compound & system & functional & remark & result \\
\hline
Zr at the Σ27 (115) symmetric tilt grain boundary (tilt axis [1-10]) in fcc Cu & A = 1.00 nm² per solute & RPBE & only its sign in r2SCAN was checked against measurements & effect of solute on work of separation, per solute atom, Rice-Wang (positive = cohesion-enhancing, negative = embrittling), ground-state solute site on either fracture surface 0.43 eV \\
L1₂ Al3Sc Σ11 (113)[1-10] symmetric tilt grain boundary with Ta replacing Al & 0.9 solute atoms/nm² & r2SCAN + Landauer transport & this method missed its lab check on pure metals' clean boundaries; may not be converged & excess specific resistance relative to the clean boundary -0.15 fΩ m²; RA 1.59 fΩ m²; average reflection probability R 47.6 %; Landauer conductance divided by cross-sectional area 0.2997 ×10¹⁵ S/m² \\